DFT (LDA) predicts that TiVS4 (I41md) (remark: doubtful: it includes the strain energy of another functional's geometry) has a formation energy per atom of -1.12 eV per atom.

hybrid DFT (HSE06) predicts that the (110) facet of tetragonal La₂IrPd (P4/mmm) (t_film = 10.1 Å) (remark: doubtful: it includes the strain energy of another functional's geometry) has a specific surface energy of 0.74 J/m^2.

HISS predicts that the (101̄0) facet of hexagonal RhIn₂ (P6̄2m) (t_film = 6.4 Å) has a calculated VBM–CBM gap of 0.00 eV.

DFT (LDA) predicts that Sc4Ge2O (I4/mmm) has a density of electronic states g(E) within roughly 0.2 eV on either side of the Fermi level of 1.063 states/eV per atom.

hybrid DFT (HSE06) predicts that neutral Pt_{Ni} (site 2 of 3) in trigonal Ru₃PtNi₃Ge₄ (P3m1) (33 atoms per supercell) has a density of electronic states g(E) within roughly 0.4 eV on either side of the Fermi level of 0.479 states/eV per atom.

HISS gives the (001) surface of EuPtGe (P213) (12.9 Å film) a density of electronic states g(E) within roughly 0.2 eV on either side of the Fermi level of 0.359 states/eV per atom, a degree of spin polarisation around E_F of 6.21 % and a highest spin magnetic moment among all atomic sites of 6.981 μB.

hybrid DFT (HSE06) gives Nb_{Co} in B2 cobalt monosilicide (with 12.5% niobium) a density of electronic states g(E) within roughly 0.4 eV on either side of the Fermi level of 0.256 states/eV per atom and a degree of spin polarisation around E_F of 16.25 %.

DFT (r2SCAN) predicts that the (100) facet of monoclinic Cu₂Ru₃O₈ (C2/m) (t_film = 14.1 Å) has a specific surface energy of 0.41 J/m^2.